compound	symmetry	system	theory	result
monoclinic Ag3Cu5O4	#8	(001) plane strained biaxially by -1.5%	PBEsol	longest Ag–X distance (X = first-shell neighbor) 2.125 Å; ε_zz (z normal to the (001) plane) 2.502 %
orthorhombic Ag3AuCu2Sn2	#38	P = 20 GPa	PBEsol	longest Ag–X distance (X = first-shell neighbor) 2.844 Å; volume change -11.97 %
monoclinic Ag2CuSn	#11	(100) plane strained biaxially by +4.5%	LDA	longest Ag–X distance (X = first-shell neighbor) 3.366 Å; ε_zz (z normal to the (100) plane) -5.605 %
Ni3Ag3GaBi	Pmm2	at 10 GPa	PBEsol	longest Ag–X distance (X = first-shell neighbor) 2.814 Å; volume change -10.70 %
orthorhombic Ag5CuSn2	#25	(100) plane strained biaxially by -2%	PBE	longest Ag–X distance (X = first-shell neighbor) 3.032 Å; ε_zz (z normal to the (100) plane) 2.393 %
orthorhombic AgAl	#59	-	PBE	longest Ag–X distance (X = first-shell neighbor) 3.098 Å
monoclinic silver chromite	#12	(100) plane strained biaxially by -3%	PBEsol	longest Ag–X distance (X = first-shell neighbor) 2.075 Å; ε_zz (z normal to the (100) plane) 3.258 %
Li3Ag2F5	Immm	-	PBEsol	longest Ag–X distance (X = first-shell neighbor) 2.608 Å